DFT results

Calculations on a sheet of MnPt3O8 with r²SCAN yield a lattice constant a of 6.105 Å and a z$_{max}$ − z$_{min}$ of the atomic positions of 1.942 Å.

Calculations on the (010) surface of Hf$_{3}$ZrC$_{2}$N$_{2}$ (space group C2/m) (slab thickness = 4.9 Å) with HSE yield a density of states N(E) averaged over approximately E$_{F}$ ± 0.2 eV of 0.228 states/eV per atom.

Calculations on a (110)-cut slab of MnAl$_{4}$ (t$_{film}$ ≈ 9 Å, surface ∥ parent {210}_cubic, outermost Al → Ga) with PBEsol+DMFT yield a largest persistent d-electron local moment in the paramagnet of 2.039 μB and a max. instantaneous d moment of 2.631 μB.

Calculations on CaMg$_{2}$CdTe$_{4}$ (space group I4/mmm) with LDA yield an E$_{form}$ of -0.89 eV per atom.

With LDA, we obtain for the (10$\bar{1}$0) surface of Ni$_{5}$Al (space group P$\bar{6}$2m) (slab thickness = 11.2 Å) a net spin moment of 0.18 μ_B/atom.

Calculations on Cu2CdGeS4 (space group I-42m) with LDA (remark: doubtful: the gap is so narrow that the bands may be inverted) yield a conduction-band effective mass of 0.06 mₑ.

Calculations on C incorporated on the N sublattice in Ca1 N2 Sn1 (space group #122) (1 in 16) with r²SCAN yield an energy of substitution of 3.21 eV.

With r2SCAN+rVV10, we obtain for the (001) surface of MnSe2O5 (space group C2/c) (12.7 Å film) an electron affinity χ of 2.98 eV.

With EAM (force field), we obtain for the (110) surface of Fe$_{5}$Pt$_{2}$PdNi$_{2}$ (space group Pmmm) (slab thickness = 8.5 Å) an E$_{surf}$ of 1.93 J m⁻².

Calculations on DyCuSb$_{2}$ (space group P4/nmm) with MS-B86bl (remark: doubtful: it includes the strain energy of another functional's geometry) yield an E$_{form}$ of -0.69 eV per atom.

With HSE, we obtain for an As substitutional on Se (As$_{Se}$) (site 2 of 3) in Na$_{2}$GeSe$_{3}$ (space group P2$_{1}$/c) (1 out of 24) a lattice constant a of 7.189 Å, a cell length b of 16.30 Å, a lattice parameter c of 6.098 Å, an average distance from the impurity site to its closest neighbour of 2.363 Å and a relative change in volume per atom of 0.264 %.

With SCAN+rVV10, we obtain for HgPbTe$_{2}$ (space group P4/mmm) a cell volume per atom of 30.5 Å^3/atom.

With HSE12s, we obtain for the (100) surface of Pb4SnSe2Te3 (space group Imm2) (8.9 Å film) a calculated band gap of 1.19 eV.

Calculations on the (110) surface of Hf2PdCu (space group P4/mmm) (4.6 Å film) with GGA-PBEsol yield an E$_{surf}$ of 1.90 J m⁻².

With r²SCAN, we obtain for tetragonal ordered Hf0.5Ti0.5CoCuAl (space group P-4m2, tetragonal) a lattice constant a of 4.216 Å and a lattice parameter c of 6.012 Å.

With r²SCAN, we obtain for a neutral Hf-on-Ni antisite defect (Hf$_{Ni}$) in HfPtNi$_{4}$ (space group F$\bar{4}$3m) (24-site supercell) a density of states N(E) averaged over approximately E$_{F}$ ± 0.4 eV of 0.826 states/eV per atom.